| Crystal | Symmetry | Functional | Shear modulus μ [GPa] | Modulus of elasticity in tension [GPa] | Negative ratio of transverse to axial strain | Density ρ [g cm⁻³] | Inverse volume compressibility [GPa] | Universal anisotropy factor AU | experiment |
|---|---|---|---|---|---|---|---|---|---|
| monoclinic Nb3O7F | Cm | r2SCAN | 89.6 | 230 | 0.28 | 5.04 | 173 | 0.77 | Nb3O7F (orthorhombic, Cmmm): density = 4.37 g/cm³ (calculated from X-ray cell) |